- 1T-molybdenum disulfide: r²SCAN+rVV10 bulk modulus B 52 GPa; vs measured: MoS2 (P63/mmc): bulk modulus 53.4 GPa
- Zr3SiC [Cmcm], (011) surface: r2SCAN meta-GGA specific surface energy 1.97 J/m²
- LuMn$_{26}$Co$_{27}$ [#221]: r2SCAN meta-GGA net spin moment 1.97 μ_B/atom
- Y$_{7}$Pd$_{2}$Au [#36]: BEEF-vdW largest site-resolved magnetic moment 0.22 Bohr magnetons, net magnetization 0.12 T, abs((N_↑ − N_↓)/(N_↑ + N_↓)) at E$_{F}$ 14 %
- GdNb$_{2}$O$_{6}$ [#2]: r²SCAN+rVV10 G-modulus 56 GPa, Young's modulus E 147 GPa
- hexagonal Al$_{4}$SiC$_{4}$: HSE06 hybrid DFT heat of formation -0.15 eV atom⁻¹
- CaAgSCl [Pnma]: r²SCAN+rVV10 heat of formation -1.64 eV atom⁻¹
- Hf2TaO5N [P21/c]: HSE06 hybrid DFT heat of formation -3.10 eV atom⁻¹